We ran B2GP-PLYP-D3(BJ)//ωB97X-D3(BJ) on CoBr₂⁻ formation by electron attachment to gas-phase CoClBr₂ with loss of a neutral chlorine atom (remark: not checked against measurements) and found that its thermochemical threshold energy at 0 K is -1.12 eV.

When a Ge vacancy near the interface of coherently strained Si₀.₅Ge₀.₅ on a Si(001) substrate (3.5 Å into the Si0.5Ge0.5 from interface 1, at a site bonded to 2 Ge + 2 Si, Fermi level at the VBM of Si0.5Ge0.5, against Ge) is calculated with HISS (remark: one site in one model; a nearby site is lower; a lower state of another sort isn't counted; not checked against measurements), the formation energy (charge 0) is 3.92 eV.

When Cl/CoSi(100) adlayer system with atomic Cl on the mixed Co/Si termination (1.17 nm² cell) is calculated with optB88-vdW//rev-vdW-DF2 (remark: not checked against measurements; the surface itself rearranges; at best metastable in rev-vdW-DF2; lies above a mixture of thinner and denser layers in rev-vdW-DF2; may be far too high, as forms that rebuild the surface were set aside), the mean formation energy per adsorbate (11.9 per nm², against Cl2(g)) is -1.26 eV.

We ran PBE0-D3(BJ) on r²SCAN+rVV10 geometries on the reaction Al-O + NH3 → Al-NH2 + H-O of one molecule with one Al-O bond in Al₂O₃ with an amorphous structure (at one 1.77 Å bond picked as typical, with the attacked Al bonded to 4 O, and the leaving O to 3 Al at angles of 115° and 118° to the bond) (remark: not checked against measurements; a learned potential made the glass; other bonds change too; the search is unsure in glasses with a metal) and found that its energy of the molecule beside the bond before it reacts (relative to the free gas and the empty glass) is 0.93 eV.

We ran r²SCAN-D4//ωB97X-D3(BJ) on the product adduct in the gas-phase ligand-exchange reaction of GaF₃ with Zn(C₂H₅)₂ to give Ga(C₂H₅)F₂ and Zn(C₂H₅)F (singlet) (remark: not checked against measurements) and found that its enthalpy at 298 K relative to the separated reactants is -223.4 kJ/mol.

We ran r²SCAN with semicore states on an O atom (bonded to 3 Ga at 1.84 to 1.89 Å) in a-InGaZnO₄ obtained at a quenching rate of 3 K ps⁻¹ (defect-free, quenched sample 7) (remark: such values missed their lab check; a learned potential made the glass) and found that its quadrupole coupling C_Q of ¹⁷O is 5.08 MHz.

We ran r²SCAN+rVV10 on SrTiO₃ perovskite ((111) film clamped to the lattice of BaSnO3, space group Cc) (remark: not checked against measurements) and found that its effective coordination number of Ti is 4.6, its largest displacement of Ti from its ideal site is 0.26 Å and its largest displacement of O from its ideal site is 0.16 Å.

We ran rev-vdW-DF2//r²SCAN+rVV10 on the etch step (*O)3SiH + HCl(g) → (*O)3SiCl + H2(g) (HCl replacing H) on α-cristobalite SiO2(101) with 4.9 Si-H per nm² (1.63 nm² cell) (remark: not checked against measurements) and found that its adsorption energy before reaction (negative if bound) is -0.25 eV, its reaction energy (from the separated reactants to the separated products) is -0.90 eV, its reaction energy (from the separated reactants to the adsorbed products, before desorption) is -0.97 eV and its desorption energy of the gaseous product is 0.07 eV.

We ran harmonic transition-state theory on optB88-vdW//rev-vdW-DF2 on the loss of one O atom from adsorbed CH₃C(O)CH₂O to the Cu(111) surface, leaving CH₃C(CH₂)O* and O* (remark: the same calculation in rev-vdW-DF2 missed its lab check on barriers) and found that its log10 of the forward rate constant in s⁻¹ (200 °C) is 2.8, its log10 of the forward rate constant in s⁻¹ (300 °C) is 4.5, its log10 of the forward rate constant in s⁻¹ (400 °C) is 5.7 and its log10 of the backward rate constant in s⁻¹ (300 °C, per site at unit coverages) is 6.8.

We ran a mean-field microkinetic model on r²SCAN+rVV10//rev-vdW-DF2 (worse than guessing on published processes) on thermal ALD of Ir on Ir(111) from Ir(acac)3, then AlH3(N(CH3)3) (doses: 10 Pa for 2 s then 100 Pa for 10 s, with 5 s purges, acac: acetylacetonate) (remark: this model missed its lab check; the model has no sink for the precursor's carbon, so any that stays limits growth; the cycles deposit an excess of the co-reactant's metal, with solid AlN favoured; the co-reactant alone keeps depositing its own metal) and found that its net Ir growth per cycle (300 °C) is 0.00 atoms/nm².

When wurtzite-structure GaN with 33.3% of its cation sites occupied by Y ((0001) film at 0% biaxial strain, one quasi-random Ga32Y16N48 cell, uniform polarization reversal through the layered hexagonal structure) is calculated with DFT (PBEsol), the spontaneous polarization (half the charge switched along c) is 106.1 μC/cm².

When SiCl4 adsorbed on bare Ge(100), with buckled dimers (p(2×2)) (1.28 nm² cell) is calculated with r²SCAN+rVV10, the change in the cell's dipole moment on adsorption (positive if its positive end points outward) is 0.14 e Å, the zero-point correction to the adsorption energy is 0.01 eV and the harmonic entropy of adsorption (250 °C, 1 bar) is -144 J/(mol K).

We ran rev-vdW-DF2 on the reaction Rh(acac)2* + O* → Rh(acac)* + CH3C(O)2CHC(CH3)O* on Rh(211) (acac: acetylacetonate) (remark: this method missed its lab check; DFT didn't follow the whole path; further bonds break past the saddle) and found that its activation barrier from the separately adsorbed reactants is 1.76 eV.

We ran r2SCAN meta-GGA on an In atom (bonded to 5 O; 3.97 Å from the defect) at an O vacancy (charge 0; the missing O was bonded to 1 In, 1 Ga and 1 Zn; nearest metals Ga at 1.5 Å, In at 1.7 Å, Zn at 2.0 Å, Ga at 3.1 Å and Zn at 3.5 Å) in amorphous In-Ga-Zn oxide (In:Ga:Zn = 2:1:1) (remark: such values missed their lab check, which had only other elements; a learned potential made the glass) and found that its quadrupole coupling C_Q of ¹¹⁵In is 181 MHz and its field-gradient asymmetry η is 0.44.

When a C atom (bonded to 3 H and N; one of 4 alike) of gaseous tetrakis(ethylmethylamido)tin (Sn(NEtMe)4) (isolated molecule) is calculated with RPBE ΔSCF on r²SCAN+rVV10 geometries, the core-level C 1s binding energy (from the vacuum level, calibrated to one measured line) is 290.76 eV and the core-level C 1s binding-energy shift (relative to C bonded to 4 H in gaseous CH4) is -0.08 eV.

When a pair of neutral Na and Ca atoms in vacuum (lowest electronic state found, spin-unrestricted) is calculated with scalar-relativistic PBE0 (remark: unlike r2SCAN's), the net number of unpaired spins (0.45 Å apart) is 3.